{"formula": "BaSrTc₂O₆", "sg": "No. 225", "xc": "r²SCAN", "formation energy per atom [eV atom⁻¹]": -2.41}
{"formula": "Y₃RuAl₃Ge₂", "sg": "No. 189", "xc": "PBE", "formation energy per atom [eV atom⁻¹]": -0.80}
{"formula": "BaMgHgAs₂", "sg": "No. 156", "xc": "r2SCAN+rVV10", "formation energy per atom [eV atom⁻¹]": -0.87}
{"formula": "Fr2NaLaCl6", "sg": "Fm-3m", "xc": "r2SCAN0", "formation energy per atom [eV atom⁻¹]": -2.51}
{"formula": "Ra₂MgUO₆", "sg": "No. 225", "xc": "HSE06", "formation energy per atom [eV atom⁻¹]": -3.09}
{"formula": "ThSn₂Se₄", "sg": "No. 122", "xc": "r2SCAN+rVV10", "formation energy per atom [eV atom⁻¹]": -1.04}
{"formula": "CuMn₂F₆", "sg": "No. 65", "xc": "r2SCAN+U", "formation energy per atom [eV atom⁻¹]": -2.49}
{"formula": "NaVWO₆", "sg": "No. 2", "xc": "r²SCAN", "formation energy per atom [eV atom⁻¹]": -2.38}
{"formula": "Lu₂MnTcO₆", "sg": "No. 14", "xc": "r2SCAN+U", "formation energy per atom [eV atom⁻¹]": -2.91}
{"formula": "NaLi₂ScBi₂", "sg": "No. 164", "xc": "r²SCAN", "formation energy per atom [eV atom⁻¹]": -0.65}
{"formula": "Hf3Zr2IrSb3", "sg": "P63/mcm", "xc": "PBE", "formation energy per atom [eV atom⁻¹]": -0.64}
{"formula": "MgNiTc₂O₆", "sg": "No. 148", "xc": "r2SCAN+U", "formation energy per atom [eV atom⁻¹]": -1.90}
{"formula": "W₈AlGe", "sg": "No. 166", "xc": "PBE", "formation energy per atom [eV atom⁻¹]": 0.09}
{"formula": "Zr₃Rh₂IrBi₃", "sg": "No. 44", "xc": "r2SCAN+D4", "formation energy per atom [eV atom⁻¹]": -0.81}
{"formula": "NbSeF", "sg": "No. 186", "xc": "r²SCAN", "formation energy per atom [eV atom⁻¹]": -1.79}
{"formula": "Cs2SrICl3", "sg": "Pbcm", "xc": "r2SCAN+rVV10", "formation energy per atom [eV atom⁻¹]": -2.42}
{"formula": "KRuF₆", "sg": "No. 166", "xc": "r2SCAN+rVV10", "formation energy per atom [eV atom⁻¹]": -2.40}
{"formula": "TiP₂S₆", "sg": "No. 146", "xc": "r²SCAN", "formation energy per atom [eV atom⁻¹]": -0.68}
{"formula": "Li8Al3As", "sg": "I-4m2", "xc": "PBE", "formation energy per atom [eV atom⁻¹]": -0.33}
{"formula": "Cu₅Ti₂I₁₃", "sg": "No. 1", "xc": "r2SCAN+rVV10", "formation energy per atom [eV atom⁻¹]": -0.48}
{"formula": "BaMgP₂Se₆", "sg": "No. 149", "xc": "PBE+D3", "formation energy per atom [eV atom⁻¹]": -0.73}
{"formula": "HoAu₄", "sg": "No. 62", "xc": "PBE", "formation energy per atom [eV atom⁻¹]": -0.59}
{"formula": "NaAu3S2", "sg": "R-3m", "xc": "r2SCAN+rVV10", "formation energy per atom [eV atom⁻¹]": -0.36}
{"formula": "Ca₆GaSiN₂", "sg": "No. 225", "xc": "r²SCAN", "formation energy per atom [eV atom⁻¹]": -0.75}